Al₃BP₂As₂ (space group Pmm2), neutral B monovacancy, 72-atom supercell; AK13 (remark: doubtful: the moment doesn't fit the electron count, so bands are partly filled on this k-mesh); computed largest spacing between adjacent energy levels near the Fermi level 0.646 eV; computed energy of the lowest unoccupied state relative to the highest occupied state 0.000 eV
Ru₃Ir₂ (space group P6̄m2), Mn-for-Ir substitution (site 2 of 2), 25% Mn-doped; r2SCAN; electronic density of states near the Fermi level (within about 0.4 eV) 0.877 states/eV per atom